Calculated properties

Formula  Case  Functional  Remark  Result
gaseous ZnEt(nBu)  name: butyl(ethyl)zinc  ωB97X-D3(BJ)  -  zero-point energy 5.086 eV
gaseous ZnEt(OEt)⁺  doublet, cation of: ethoxo(ethyl)zinc  ωB97X-D3(BJ)  -  zero-point energy 3.595 eV
gaseous PH2(SiH3)⁻  doublet, anion of: (silyl)phosphine  ωB97X-D3(BJ)  the ion is at best metastable  zero-point energy 1.044 eV; lowest harmonic vibrational frequency 114 1/cm; ω$_{max}$ (harmonic) 2407 1/cm
gaseous Cu(OH)2⁻  singlet, anion of: dihydroxocopper  ωB97X-D3(BJ)  -  zero-point energy 0.663 eV; lowest harmonic vibrational frequency 145 1/cm; ω$_{max}$ (harmonic) 3868 1/cm
gaseous AlCl(OSiH3)⁻  singlet, anion of: chloro(siloxo)aluminium  ωB97X-D3(BJ)  -  zero-point energy 0.831 eV; lowest harmonic vibrational frequency 85 1/cm; ω$_{max}$ (harmonic) 2203 1/cm
gaseous TeMe(CF3)⁺  doublet, cation of: methyl(trifluoromethyl)tellurium  ωB97X-D3(BJ)  -  zero-point energy 1.386 eV
gaseous Co(EtCp)2  name: bis(ethylcyclopentadienyl)cobalt  ωB97X-D3(BJ)  -  zero-point energy 7.699 eV
gaseous Si2Cl6⁻  doublet, anion of: hexachlorodisilane (HCDS)  ωB97X-D3(BJ)  -  zero-point energy 0.288 eV; lowest harmonic vibrational frequency 20 1/cm; ω$_{max}$ (harmonic) 561 1/cm